{"compound": "Cl-covered Ta(110) at a coverage of 4.3 Cl atoms/nm², starting from the clean surface", "system": "0.92 nm² cell", "method": "r2SCAN+rVV10", "remark": "from a provisional projection", "avg. ICOHP (Ta–Ta back bonds, intact), before modification, surface Ta binding 1 added Cl [eV]": -2.38, "bond-averaged ICOHP for intact back bonds from surface Ta with 1 added Cl to neighboring Ta, after modification [eV]": -2.30}